With rMGGAC, we obtain for As substituting for Se in antifluorite Na2Se (space group Fm-3m) (1 in 8) a net magnetic moment of the simulation cell (spin only) of 1 Bohr magnetons and a maximum spin magnetic moment on a single atom of 0.353 Bohr magnetons.
With r2SCAN+rVV10, we obtain for an Au_Ca center in K2NiF4-type Ca2SiO4 (sublattice concentration 1/10) a net magnetic moment of the simulation cell (spin only) of 1 Bohr magnetons and a maximum spin magnetic moment on a single atom of 0.428 Bohr magnetons.
With r2SCAN+rVV10, we obtain for an Au_Ge center in post-perovskite MgGeO3 (sublattice concentration 1/6) a net magnetic moment of the simulation cell (spin only) of 1 Bohr magnetons and a maximum spin magnetic moment on a single atom of 0.392 Bohr magnetons.
With DFT (LDA), we obtain for a Pb_Al center in Cd4Al6O12Te (space group I-43m) (sublattice concentration 1/12) (remark: doubtful: the moment doesn't fit the electron count, so bands are partly filled on this k-mesh) a net magnetic moment of the simulation cell (spin only) of 0.749 Bohr magnetons and a maximum spin magnetic moment on a single atom of 0.137 Bohr magnetons.
Calculations on a Bi_Sb center in rosiaite-type MnSb2O6 (dopant: Bi, 25%) with LDA+SOC yield a net magnetic moment of the simulation cell (spin only) of 9.976 Bohr magnetons, a maximum spin magnetic moment on a single atom of 4.449 Bohr magnetons and a largest magnitude of the atomic orbital moment μL of 0.001 Bohr magnetons.
With rVV10, we obtain for S substituting for Cl in ThSe2Cl2 (space group C2/m) (1 in 12) a net magnetic moment of the simulation cell (spin only) of 1 Bohr magnetons and a maximum spin magnetic moment on a single atom of 0.081 Bohr magnetons.
Calculations on a Te_Ru center in Ba2LaRuO6 (space group R-3) (sublattice concentration 1/4) with DFT-PBEsol (remark: not the ground state) yield a net magnetic moment of the simulation cell (spin only) of 8 Bohr magnetons and a maximum spin magnetic moment on a single atom of 1.520 Bohr magnetons.
Calculations on Hf2Pt8AlNi5 (space group P1) (dopants on mutually distant sites) with DFT (r2SCAN) (remark: doubtful) yield a net magnetic moment of the simulation cell (spin only) of 8.908 Bohr magnetons.
Calculations on Sb substituting for S in Rb2TaSCl5 (space group I4mm) (1 in 4) with DFT (LDA) yield a net magnetic moment of the simulation cell (spin only) of 1 Bohr magnetons and a maximum spin magnetic moment on a single atom of 0.575 Bohr magnetons.
With DFT (r2SCAN), we obtain for a v_Ru^0 center in Ca2RuAgO6 (space group R3) (40-atom supercell) a net magnetic moment of the simulation cell (spin only) of 2 Bohr magnetons and a maximum spin magnetic moment on a single atom of 0.470 Bohr magnetons.
Calculations on a Sn_Nb center in Na2TlNbO4 (space group I-42m) (sublattice concentration 1/4) with DFT (r2SCAN) yield a net magnetic moment of the simulation cell (spin only) of 1 Bohr magnetons and a maximum spin magnetic moment on a single atom of 0.135 Bohr magnetons.
Calculations on an Au_Pt center (11-fold site) in MnPt5P (space group P4/mmm) (sublattice concentration 1/20) with DFT-PBEsol (remark: doubtful) yield a net magnetic moment of the simulation cell (spin only) of 18.13 Bohr magnetons.
Calculations on a P_O center in wurtzite BeO (space group P63mc) (dopant: P, 6.25%) with r2SCAN+SOC yield a net magnetic moment of the simulation cell (spin only) of 1 Bohr magnetons, a maximum spin magnetic moment on a single atom of 0.355 Bohr magnetons and a largest magnitude of the atomic orbital moment μL of 0.000 Bohr magnetons.
Calculations on a v_Al^0 center (site 2 of 3) in In4GaAl3N8 (space group Cm) (32-atom supercell) with DFT (r2SCAN) (remark: doubtful: the cell, or its vacuum, may be too small for this result) yield a net magnetic moment of the simulation cell (spin only) of 1 Bohr magnetons and a maximum spin magnetic moment on a single atom of 0.707 Bohr magnetons.
Calculations on a Fe_Mn center in YbMnSb2 (space group P4/nmm) (sublattice concentration 1/8) with DFT-PBEsol (remark: doubtful) yield a net magnetic moment of the simulation cell (spin only) of 0.483 Bohr magnetons and a maximum spin magnetic moment on a single atom of 3.233 Bohr magnetons.
Calculations on a H_O center (5-fold site) in Ba3V2O8 (space group R-3m) (sublattice concentration 1/16) with AM05 yield a net magnetic moment of the simulation cell (spin only) of 1 Bohr magnetons and a maximum spin magnetic moment on a single atom of 0.780 Bohr magnetons.
With r2SCAN+D3(BJ), we obtain for V substituting for Pd in pyrite-type PdN2 (space group Pa-3) (1 in 16) (remark: doubtful: the moment doesn't fit the electron count, so bands are partly filled on this k-mesh) a net magnetic moment of the simulation cell (spin only) of 2.482 Bohr magnetons and a maximum spin magnetic moment on a single atom of 1.964 Bohr magnetons.
With DFT-PBEsol, we obtain for As substituting for S in Li6S2Se (space group C2/m) (1 in 8) a net magnetic moment of the simulation cell (spin only) of 0.999 Bohr magnetons and a maximum spin magnetic moment on a single atom of 0.294 Bohr magnetons.
Calculations on a v_Ra^0 center in Li2RaSiS4 (space group I-42m) (32-atom supercell) with mTASK yield a net magnetic moment of the simulation cell (spin only) of 1.999 Bohr magnetons and a maximum spin magnetic moment on a single atom of 0.142 Bohr magnetons.
With DFT-PBEsol, we obtain for a Gd_Lu center in scheelite-type LuVO4 (sublattice concentration 1/4) a net magnetic moment of the simulation cell (spin only) of 7 Bohr magnetons and a maximum spin magnetic moment on a single atom of 6.814 Bohr magnetons.
Calculations on a v_Br^0 center (site 1 of 3) in NbTeBr3 (space group P2/c) (40-atom supercell) with BEEF-vdW yield a net magnetic moment of the simulation cell (spin only) of 1.001 Bohr magnetons and a maximum spin magnetic moment on a single atom of 0.519 Bohr magnetons.
Calculations on Mo substituting for Re in Li5ReN4 (space group Pmmn) (1 in 4) with DFT-PBEsol yield a net magnetic moment of the simulation cell (spin only) of 0.996 Bohr magnetons and a maximum spin magnetic moment on a single atom of 0.168 Bohr magnetons.
Calculations on a v_K^0 center (next to 1 Sb) in K2Ca2SbBi (space group P4mm) (24-atom supercell) with BEEF-vdW yield a net magnetic moment of the simulation cell (spin only) of 0.995 Bohr magnetons and a maximum spin magnetic moment on a single atom of 0.070 Bohr magnetons.
With DFT-PBEsol, we obtain for a Sc_Zr center (site 2 of 2) in Hf2Zr3CrN6 (space group P-3m1) (sublattice concentration 1/9) (remark: doubtful) a net magnetic moment of the simulation cell (spin only) of 5.693 Bohr magnetons.